Simulation summary

1. hexagonal MgScGa [#194]: PBEsol elastic modulus C33 160.6 GPa, elastic modulus C44 43.06 GPa, Hill-averaged Poisson ratio 0.213, longitudinal wave velocity of the polycrystalline aggregate 5.751 km s⁻¹, isotropic aggregate V_S 3.474 km s⁻¹, Debye temperature derived from elastic moduli 430.2 K
2. monoclinic ordered ZnSiP₀.₅Sb₁.₅ [#5]: PET-MAD-S 1.6+D3(BJ) (machine-learned potential) volume per atom 24.6 Å³/atom
3. tetragonal Ta₂W [#139], (001)-oriented surface, d_slab = 9.8 Å: mBEEF computed electronic band gap 0.00 eV
4. tetragonal NiCu₂Al [#139], substitutional Ge impurity at the Al site, 11.1% Ge doping: PBEsol DOS within ~0.4 eV of E_F 0.432 states/eV per atom
5. AlSnO3 [P-31m], Zn substituting for Al, 1 in 6: mBEEF (remark: doubtful: it includes the strain energy of another functional's geometry) energy of substitution 6.79 eV
6. tetragonal Nb₄N₅ [#87], (110)-oriented surface, d_slab = 19.3 Å: LDA (remark: doubtful: it includes the strain energy of another functional's geometry) surface energy σ 2.73 J m⁻²
7. hexagonal Nb₄AuAlC₂ [#187], (11-20)-oriented surface, d_slab = 6.2 Å: PET-OMat-S (machine-learned potential) (remark: doubtful: the cells may differ in a second way, such as a distortion that only some of them made, so their differences needn't come from the stated change) surface energy σ 2.24 J m⁻²
8. L12 TiPt₃ [#221], substitutional Co impurity at the Pt site, sublattice concentration 1/24: PBEsol energy of substitution 0.45 eV
9. rhombohedral K₂MgC₂O₆ [#166], substitutional B impurity at the C site, sublattice concentration 1/8: r²SCAN+D3(BJ) net spin magnetic moment per cell 1 μ_B, largest local magnetic moment (spin contribution) 0.208 μ_B
10. rhombohedral Ga₄BNP₄ [#160]: r2SCAN unit-cell edge length a 3.603 Å, length of lattice vector c 44.46 Å
11. trigonal ordered Sr₀.₅Ca₀.₅Pt₄B [#162]: r2SCAN DOS within ~0.4 eV of E_F 0.477 states/eV per atom
12. trigonal Mg₃Nb₆O₁₁ [#164], substitutional Sc impurity at the Mg site (4-fold site), sublattice concentration 1/6: r2SCAN unit-cell edge length a 6.061 Å, length of lattice vector c 7.485 Å, average bond length at the dopant site (4 nearest neighbors) 1.992 Å, relative change in mean atomic volume 0.631 %